Computed values

triclinic Al4In4As5PSb2 [P1] | DFT-r2SCAN | formation energy -0.4 eV/atom
α-copper indium diselenide, Gd_In, 1 out of 8 | DFT-r2SCAN | substitution energy -2.3 eV
hexagonal SnCdEu [P6_3mc] | DFT-PBEsol | volume 26 Å³/atom
trigonal Sn3GeS3Se5 [P3m1], V_Se⁰ (site 3 of 5), 48 atoms per supercell | DFT (LDA) (remark: doubtful) | net spin moment of the cell 0.195 μB | largest spin moment on one atom 0.048 μB
D019 SnNi3, In_Sn, 1 out of 6 | vdW-DF3-opt1 (remark: doubtful: the average over energy may be far from the value at the Fermi level itself, and can even change the other way) | density of states within about 0.4 eV of the Fermi level 0.876 states/eV per atom
tetragonal Pt9YMg2 [P4/mmm], Ag_Mg, 1 out of 4 | r²SCAN+SOC | density of states within about 0.4 eV of the Fermi level 0.774 states/eV per atom
Hf3Zn2In [P4/mmm], (110) surface, 8.5 Å film | DFT-PBEsol | density of states within about 0.2 eV of the Fermi level 0.873 states/eV per atom
HfTaS2Se2 [C2/m], P substituting for S, 1 in 12 | mBEEF (remark: doubtful: it includes the strain energy of another functional's geometry) | substitution energy 1.4 eV
Cu2ZrSSeTe [P-1], neutral Cu-on-S antisite, 24-atom cell, from the pure elements | DFT-r2SCAN | formation energy 4.4 eV
orthorhombic HfSc4N5 (010) surface [Immm], film thickness 4.5 Å | r²SCAN+SOC | density of states within about 0.2 eV of the Fermi level 0.339 states/eV per atom
CsCl-type iron monosilicide | optB88-vdW | density of states within about 0.4 eV of the Fermi level 0.503 states/eV per atom
cubic copper germanide (Cu3Ge) [Pm-3m], (311) face, film thickness 11.0 Å | optPBE-vdW (remark: doubtful: it includes the strain energy of another functional's geometry) | surface energy 1.2 J/m2
alpha-lithium nitridovanadate, v_Li⁰ (next to 4 Li, 4 N and 2 V), supercell size: 48 atoms, reference: pure elements | DFT-r2SCAN | formation energy 2.4 eV
tetragonal RbClF [I4/mmm] | DFT-r2SCAN | volume 25 Å³/atom
tetragonal MoV2O6 [P4_2/mnm] | DFT-HSE06 | calculated band gap 0.0 eV
TiMnIrZn, (110) film, about 8 Å thick, with Zr for the outermost Ti | DFT-r2SCAN | net magnetic moment 0.8 μB/atom